Simulation summary

[r2SCAN+D3(BJ)] YbBr₂ (No. 164): mean electron effective mass = 0.62 electron masses
[AM05] GaInF₆ (No. 148): mean electron effective mass = 0.51 electron masses
[r²SCAN] Hg₂MgF₆ (No. 162): mean electron effective mass = 0.46 electron masses
[rMS-RPBEl] C₅H₅NO₃S (No. 14), at p = 1.5 GPa: mean electron effective mass = 2.09 electron masses
[PBEsol] SnZn₆SSe₆ (No. 160) (remark: doubtful): mean electron effective mass = 0.36 electron masses
[rVV10] C₆H₆IAs (No. 11): mean electron effective mass = 1.19 electron masses
[r²SCAN] HgZn₂Se₃ (No. 1), in the Zn₂HgS₃ lattice: mean electron effective mass = 0.42 electron masses
[r²SCAN] TaLaBa₂O₆ (No. 148), uniaxial ε_[1-100] = +1.5%, ε_⊥ = 0 (remark: doubtful): mean electron effective mass = 0.83 electron masses